Calculated properties

According to r2SCAN, a neutral vacant Cu site (Va_{Cu}) in Ba2LaCu2TaO8 (P4/mmm) (pure-element reservoirs, 28-atom supercell) has a ΔEf of 1.8 eV.
According to PBE, a neutral vacant P site (Va_{P}) (next to 4 Co and 3 Ni) in Co3Ni3P4 (Pmm2) (pure-element reservoirs, 30-atom supercell) has a ΔEf of 1.9 eV.
According to PBE, neutral interstitial O (O_{i}) in Ta2WMoAl12 (Pmmm) (pure-element reservoirs, 32-atom supercell) (remark: doubtful: it includes the strain energy of another functional's geometry) has a ΔEf of -1.2 eV.
According to revPBE+D3(BJ), a neutral Cl vacancy in demicheleite-(Cl) (BiSCl) (Pnma) (24-atom cell, from the pure elements) (remark: doubtful: it includes the strain energy of another functional's geometry) has a ΔEf of 3.0 eV.
According to PET-OMat-S (machine-learned potential), a neutral vacant Hf site (Va_{Hf}) (site 2 of 2) in Hf2ZrW3N6 (P-6) (pure-element reservoirs, 36-atom supercell) has a ΔEf of 3.3 eV.
At the r2SCAN level, a neutral S self-interstitial (S_{i}) in Cd4Hg2SSe5 (Cm) (pure-element reservoirs, 36-atom supercell) shows a ΔEf of 1.3 eV.
According to PET-OMat-S (machine-learned potential), a neutral vacant P site (Va_{P}) (7-fold site) in Zr2As3P (Pm) (pure-element reservoirs, 24-atom supercell) has a ΔEf of 2.3 eV.
At the PET-MAD-S 1.6 (machine-learned potential) level, a neutral Ge-on-Si antisite defect (Ge_{Si}) (site 2 of 3) in Ge7Si3 (R3m) (30-atom supercell, Si-rich conditions) shows a ΔEf of -0.1 eV.